{"formula": "BAs", "sg": "#216", "case": "migration of the tungsten interstitial, zinc-blende, neutral charge state", "xc": "HSE06", "remark": "In r2SCAN the search met a form with two or more host atoms on other elements' sites, 2.8 eV under the path's top", "energy barrier for three-dimensional migration [eV]": 3.49}
{"formula": "TiPdGe", "sg": "Pnma", "case": "(001) surface, ending in Pd over Ge", "xc": "r2SCAN", "Pd surface-atom displacement along the outward normal, referenced to the slab center [Å]": -0.12}
{"formula": "YAlF6", "sg": "Fm-3m", "case": "Al on Y's site", "xc": "r2SCAN with HSE06 band edges", "remark": "further charges may be stable", "no. of unpaired electrons for defect charge +1": 1, "no. of unpaired electrons for defect charge 0": 0.00}
{"formula": "wurtzite AlN", "sg": "P63mc", "case": "B on Al's site next to Ge on Al's site", "xc": "PBE0", "association energy for B_Al× + Ge_Al• -> (B_Al–Ge_Al)• (energy cost of separating the pair) [eV]": 0.08, "association energy for B_Al× + Ge_Al′ -> (B_Al–Ge_Al)′ (energy cost of separating the pair) [eV]": 0.67}
{"formula": "(1 1 1) C54 RuAl₂ surface", "case": "terminated by Al over Al and Ru", "xc": "r2SCAN", "surface formation energy [J/m^2]": 2.22}
{"formula": "titanium iridium telluride (TiIrTe₄)", "sg": "#10", "xc": "r2SCAN+rVV10", "monolayer thickness t (top to bottom atomic plane) [Å]": 3.46, "basal spacing of the crystal [Å]": 6.73, "closest interlayer contact distance [Å]": 4.00}
{"formula": "AgCu2PS4", "sg": "I-42m", "case": "F on S's site, in the growth that favours it most", "xc": "r2SCAN with HSE06 band edges", "formation energy at the VBM for charge state +1 [eV]": 0.16, "formation energy at the VBM for charge state -1 [eV]": 2.56}
{"formula": "monoclinic ZrO2", "sg": "P21/c", "case": "Sc on Zr's site next to Y on Zr's site", "xc": "HSE06", "remark": "the host may rearrange around Sc_Zr–Y_Zr(0); the host may rearrange around Sc_Zr(+1); the host may rearrange around Y_Zr(+1)", "association energy for Fermi level at the host's own trapped hole's level (energy cost of separating the pair) [eV]": 1.06}
{"formula": "EuIrSi3", "sg": "I4mm", "case": "(100) surface, ending in EuIrSi3 over EuIrSi3", "xc": "r2SCAN", "Eu surface-atom displacement along the outward normal, referenced to the slab center [Å]": -0.04, "Ir surface-atom displacement along the outward normal, referenced to the slab center [Å]": -0.08, "Si surface-atom displacement along the outward normal, referenced to the slab center [Å]": -0.03}
{"formula": "C₇H₇CoNO₆", "sg": "#15", "xc": "HSE06", "computed band gap of the monolayer [eV]": 4.38}
{"formula": "(1 0 0) NaCl-type ErP surface", "case": "terminated by ErP over ErP", "xc": "r2SCAN", "Er surface-atom displacement along the outward normal, referenced to the slab center [Å]": -0.10, "P surface-atom displacement along the outward normal, referenced to the slab center [Å]": 0.05}
{"formula": "cubic antiperovskite Ca3GeO", "sg": "Pm-3m", "case": "La on Ca's site, in the growth that favours it most", "xc": "r2SCAN with HSE06 band edges", "formation energy at the VBM for charge state +1 [eV]": 0.25, "formation energy at the VBM for charge state 0 [eV]": 0.74}